According to PBE, AlGaInAs3 in P3m1, no. 156 has a density of 4.722 g/cm³, a mean distance to the nearest neighbour of 2.513 Å, a lattice constant a of 4.162 Å, a lattice constant c of 10.23 Å and a mean distance from the As site to its 4 nearest neighbours of 2.553 Å.
At the PBEsol level, RbCsO in F-43m, no. 216 (-1% biaxial strain in the (001) plane) shows a density of 4.836 g/cm³, a mean distance to the nearest neighbour of 2.968 Å, a shortest distance from O to its first shell of neighbours of 2.968 Å, a longest distance from O to its first shell of neighbours of 2.968 Å and a strain normal to the (001) plane of 0.240 %.
At the PBE level, cubic TiSnO3 shows a density of 5.794 g/cm³, a mean distance to the nearest neighbour of 2.137 Å, a lattice constant a of 3.947 Å and a mean distance from the Sn site to its 12 nearest neighbours of 2.791 Å.
According to PBE+D3(BJ), tungsten digermanide in I4/mmm, no. 139 has a density of 12.16 g/cm³, a mean distance to the nearest neighbour of 2.682 Å, a lattice constant a of 3.309 Å, a lattice constant c of 8.206 Å and a mean distance from the Ge site to its 4 nearest neighbours of 2.690 Å. In the lab, WGe2 (I4/mmm) shows a density of 12.1 g/cm³ (MoSi2 type, X-ray density, Ge-rich limit of homogeneity range, X-ray powder diffraction) and a = 3.32, c = 8.192 Å (MoSi2 type, Ge-rich limit of homogeneity range, quenched from 77 kbar synthesis, X-ray powder diffraction).